Within rev-vdW-DF2, TbHCl2 (P63/mmc) is found to have a ΔHf of -1.9 eV/atom. KFeH3 (P63/mmc) was studied in PBE, where its crystallographic density Dx equals 2.45 g cm⁻³, its energy above the lowest-energy combination of other phases equals -12 meV/atom, its cohesive energy per atom equals 2.61 eV/atom and its DOS(EF) equals 0.45 per eV per atom.